Calculated properties

Within r2SCAN, near-interfacial V_O defect containing 2 added H atoms, a-Al2O3 on a-SiO2 (distance from interface 1 into the amorphous SiO2: 1.7 Å) (remark: one site in one model; not checked against measurements) is found to have a BE (positive if bound) vs. 2 separate interstitial H 4.3 Å into a-SiO2, EF at the a-Al2O3 gap centre of 1.48 eV and an Eb (positive = bound) vs. 2 isolated interstitial H atoms 4.3 Å into a-SiO2, EF at the CBM of a-Al2O3 of -0.17 eV.